Simulation summary

Q: What does DFT-r2SCAN give for the hexagonal Ir3Ta5O (11-22) surface (space group P63/mcm)?
A: The E_vac − E_F is 4.32 eV.

Task: estimate the DFT-r2SCAN result for the tetragonal Al12Zn2CdNi3 (103) surface (space group I41/amd) (non-spin-polarized).
Answer: E_vac − E_F 4.21 eV

Task: estimate the r²SCAN+D4 result for the (0001) surface of PtTe (space group R-3m).
Answer: E_vac − E_F 4.70 eV

Q: What does DFT-r2SCAN give for the (111) surface of Co5Pt (space group Cmmm)?
A: The E_vac − E_F is 4.56 eV.

Task: estimate the DFT-r2SCAN result for the (30-32) surface of ScTi2B6 (space group P6/mmm).
Answer: E_vac − E_F 4.03 eV

Q: What does DFT-PBEsol give for the tetragonal TcMo2Ge (102) surface (space group P42/mmc)?
A: The E_vac − E_F is 4.52 eV.

Task: estimate the DFT-r2SCAN result for the (301) surface of Ta2MnB2 (space group P4/mbm).
Answer: E_vac − E_F 4.24 eV

Q: What does DFT-r2SCAN give for the trigonal Al2MgSi2 (01-12) surface (space group P-3m1)?
A: The E_vac − E_F is 3.72 eV.

Q: What does DFT-r2SCAN give for the tetragonal SnLa2Te (110) surface (space group P4/mmm)?
A: The E_vac − E_F is 3.48 eV.

Task: estimate the DFT-r2SCAN result for the (100) face of domeykite (Cu3As).
Answer: E_vac − E_F 4.85 eV

Task: estimate the DFT-r2SCAN result for the (110) surface of MnFeCo2 (space group Fm-3m).
Answer: E_vac − E_F 4.71 eV

Q: What does DFT-PBEsol give for the rhombohedral V3C2H (01-18) surface (space group R-3m)?
A: The E_vac − E_F is 3.88 eV.

Q: What does DFT-r2SCAN give for the (101) surface of L10 MnIr (space group P4/mmm)?
A: The E_vac − E_F is 4.90 eV.

Q: What does DFT-r2SCAN give for the cubic Ru2TaEr (110) surface (space group Fm-3m)?
A: The E_vac − E_F is 3.92 eV.

Q: What does DFT-PBEsol give for the (221) surface of TiMoRu2 (space group Fm-3m)?
A: The E_vac − E_F is 4.32 eV.

Q: What does DFT-r2SCAN give for the tetragonal Ni6NbTa (116) surface (space group P4/mmm) (non-spin-polarized)?
A: The E_vac − E_F is 4.35 eV.

Q: What does DFT-r2SCAN give for the tetragonal Sn4In4Ca (110) surface (space group I4/mmm)?
A: The E_vac − E_F is 4.32 eV.

Task: estimate the DFT-r2SCAN result for the rhombohedral TcZr8 (10-10) surface (space group R-3).
Answer: E_vac − E_F 4.07 eV

Task: estimate the DFT-r2SCAN result for the rhombohedral Ga2CuLi4 (10-11) surface (space group R-3m).
Answer: E_vac − E_F 2.80 eV

Q: What does DFT-r2SCAN give for the (3-1-24) surface of LaFe6Pt2InSb24 (space group R-3) (no spin)?
A: The E_vac − E_F is 4.25 eV.

Task: estimate the DFT-r2SCAN result for the hexagonal In9Ni2K (10-11) surface (space group P6/mmm) (non-spin-polarized).
Answer: E_vac − E_F 3.57 eV

Task: estimate the DFT-r2SCAN result for the hexagonal WSc2B6 (21-31) surface (space group P6/mmm).
Answer: E_vac − E_F 3.78 eV

Q: What does DFT-r2SCAN give for the (0001) surface of Ta2VMn3 (space group P-3m1) (no spin)?
A: The E_vac − E_F is 3.81 eV.

Q: What does DFT-PBEsol give for the tetragonal Hg2Pt (100) surface (space group P4/mmm)?
A: The E_vac − E_F is 4.42 eV.

Task: estimate the DFT-r2SCAN result for the tetragonal Sc4AsS3 (100) surface (space group I4/mmm).
Answer: E_vac − E_F 2.95 eV

Task: estimate the r²SCAN+rVV10 result for the orthorhombic GaAu (100) surface (space group Pnma).
Answer: E_vac − E_F 4.58 eV

Q: What does DFT-r2SCAN give for the tetragonal IrGaTeO6 (110) surface (space group P42nm)?
A: The E_vac − E_F is 6.20 eV.

Task: estimate the DFT-r2SCAN result for the L12-ordered Ni3Co (111) surface.
Answer: E_vac − E_F 4.90 eV

Q: What does r²SCAN+rVV10 give for the tetragonal Bi3Y2Te (001) surface (space group P4/nmm) (different surface termination)?
A: The E_vac − E_F is 4.48 eV.

Task: estimate the DFT-PBEsol result for the monoclinic Tc2Zr2C3 (001) surface (space group C2/m).
Answer: E_vac − E_F 4.50 eV

Q: What does DFT-r2SCAN give for the (10-12) surface of PaNi3 (space group P63/mmc) (no spin)?
A: The E_vac − E_F is 4.11 eV.

Task: estimate the r²SCAN+rVV10 result for the (10-10) surface of Lu2AsTe (space group P63/mmc).
Answer: E_vac − E_F 3.49 eV